Calculated properties

## BiLuO3 [C2/c], (111)-oriented surface, top layer a half-occupied layer of O, then Bi, from the bulk band edges
r²SCAN results
CBM depth below vacuum: 2.31 eV

## Bi2P4O13 [C2/c], (001)-oriented surface, top layer BiO, then 2 O, from the bulk band edges
HSE06 results
CBM depth below vacuum: 1.39 eV

## Ba2MnS3 [Pnma], (001) surface, ending in Mn over S, from the bulk band edges
HSE06 results
CBM depth below vacuum: 2.68 eV

## silver selenate [Fddd], (001)-oriented surface, top layer 2 O, then Ag2Se, from the bulk band edges
HSE06 results
CBM depth below vacuum: 5.35 eV

## ZnKSb [P63/mmc], (11-24)-oriented surface, top layer ZnKSb, then ZnKSb, from the bulk band edges
r²SCAN+rVV10 results
CBM depth below vacuum: 2.73 eV

## C5H6N3NaO7 [P21/m], (011) surface, ending in half a plane of H over O, half a plane of H and Na, from the bulk band edges
HSE06 results
CBM depth below vacuum: 3.44 eV

## MgCa4Se5 [R-3m], (10-17)-oriented surface, top layer a half-occupied layer of Mg, then Se, from the bulk band edges
r²SCAN+rVV10 results
CBM depth below vacuum: 2.49 eV

## MnSeO4·5H2O [P-1], (01-1)-oriented surface, top layer H (out of OH2), then H, O, OH (out of O2H), H, O (out of O2H), O, SeH2, OH (out of OH2) and H, from the bulk band edges
HSE06 results
CBM depth below vacuum: 2.34 eV

## cesium lead carbonate fluoride [P-6m2], (10-10)-oriented surface, top layer PbF, then O, from the bulk band edges
r²SCAN results
CBM depth below vacuum: 2.16 eV

## zirconium sulphate [Pnma], (001)-oriented surface, top layer a half-occupied layer of O, then O, SO2, O, Zr, S, O, 2 O, 2 O, O, S, Zr, O, SO2, O and 2 O, from the bulk band edges
r²SCAN results
CBM depth below vacuum: 4.45 eV

## silver aluminum oxide [Pna21], (010)-oriented surface, top layer O, then AgAl, from the bulk band edges
r²SCAN results
CBM depth below vacuum: 5.28 eV

## Sn2ZnCdAs4 [I-4], (110)-oriented surface, top layer ZnSnAs2, then As, from the bulk band edges
r²SCAN+rVV10 results
CBM depth below vacuum: 4.95 eV